## HZO (space group Pc), oxygen–zirconium divacancy (V_{O}–V_{Zr}), on the O sublattice with 2 Hf and 2 Zr neighbours, average bond length 2.19 Å, total magnetization 0 μB for q = +2 and 1 μB for q = +1, in a metastable structure at q = +1
HSE06 hybrid DFT results
remark: a lower electronic state was found; one vibration describes it poorly; from an extrapolated curve; such values missed their lab check
S (q = +1, from the q = +2 geometry): 140

## quartz-type germania, oxygen vacancy (V_{O}), total magnetic moment 0 μB for q = +2 and 1 μB for q = +1
DD-r²SCAN results
remark: one charge is never the lowest (negative U); one vibration describes it poorly; an unsure charge correction; from an extrapolated curve; such values missed their lab check
S (q = +1, from the q = +2 geometry): 180

## diamond cubic silicon, arsenic-silicon pair (As_{Si}–Si_{i}), total magnetic moment 0 μB for q = +1 and 1 μB for q = 0
r2SCAN meta-GGA results
remark: it has rearranged away from the named sites; one vibration describes it poorly; such values missed their lab check
S (q = +1, from the q = 0 geometry): 19
effective phonon frequency ħΩ for charge state +1 in the +1/0 configuration coordinate diagram: 13 meV
S (q = 0, from the q = +1 geometry): 22
effective phonon frequency ħΩ for charge state 0 in the +1/0 configuration coordinate diagram: 13 meV
emission linewidth at 0 K for electron capture by the +1 charge state: 0.07 eV

## α-quartz SiO2 (space group P3221), Sn on Si's site next to a vacancy of Si, net spin 1 μB at charge -1 and 0 μB at charge -2, in a metastable form at charge -2
DD-r²SCAN results
remark: the same atoms are lower as another defect; it has rearranged away from the named sites; one vibration describes it poorly; such values missed their lab check
S (q = -1, from the q = -2 geometry): 100
effective phonon frequency ħΩ for charge state -1 in the -1/-2 configuration coordinate diagram: 17 meV
S (q = -2, from the q = -1 geometry): 74
effective phonon frequency ħΩ for charge state -2 in the -1/-2 configuration coordinate diagram: 20 meV
emission linewidth at 0 K for electron capture by the -1 charge state: 0.53 eV

## zinc-blende gallium(III) arsenide, sulfur-vacancy pair (S_{As}–V_{As}), total magnetic moment 0 μB for q = 0 and 1 μB for q = -1
r2SCAN meta-GGA results
remark: the same atoms are lower as another defect; it has rearranged away from the named sites; one vibration describes it poorly; from an extrapolated curve; such values missed their lab check
S (q = 0, from the q = -1 geometry): 26

## tetragonal rutile stannic oxide, tin vacancy (V_{Sn}), net magnetization 0 μB (q = 0), 1 μB (q = -1), metastable geometry for q = 0
DD-r²SCAN results
remark: the same atoms are lower as another defect; a lower electronic state was found; one vibration describes it poorly; such values missed their lab check
S (q = 0, from the q = -1 geometry): 24
effective phonon frequency ħΩ for charge state 0 in the 0/-1 configuration coordinate diagram: 76 meV
effective phonon frequency ħΩ for charge state -1 in the 0/-1 configuration coordinate diagram: 36 meV

## Cu2O (space group Pn-3m), Cl on O's site, net spin 0 μB at charge +1 and 1 μB at charge 0
DD-r²SCAN results
remark: it has rearranged away from the named sites; one charge is never the lowest (negative U); one vibration describes it poorly; such values missed their lab check
S (q = +1, from the q = 0 geometry): 58
effective phonon frequency ħΩ for charge state +1 in the +1/0 configuration coordinate diagram: 14 meV
effective phonon frequency ħΩ for charge state 0 in the +1/0 configuration coordinate diagram: 17 meV
spectral width of the emission at T = 0 K (h⁺ capture, initial q = 0): 0.15 eV